Calculated properties

With LAK on r²SCAN geometries, we obtain for an In atom (neighbours O at 2.01, 2.03, 2.17 and 2.54 Å; H at 1.82 Å; nearest metal Ga at 2.97 Å; 1.62 Å from the defect) at an O vacancy holding one H (charge 0; as H on metal; the missing O was bonded to 2 In, 1 Ga and 1 Zn; nearest metals In at 1.6 Å, Ga at 2.3 Å, Zn at 2.3 Å, In at 2.4 Å and Ga at 3.4 Å) in amorphous InGaZnO₄ quenched at 3 K/ps (remark: not checked against measurements; a learned potential made the glass; it may ionize in a larger cell; the isotropic part lacks core polarization; this form is never the stable one in HSE06) a ¹¹⁵In hyperfine tensor average (Axx + Ayy + Azz)/3 of -80.4 MHz, an A_min(¹¹⁵In) (hyperfine principal value of smallest magnitude) of -64.4 MHz, a ¹¹⁵In hyperfine coupling tensor principal component (intermediate in magnitude) of -87.6 MHz and a principal ¹¹⁵In hyperfine coupling constant of greatest magnitude of -89.2 MHz.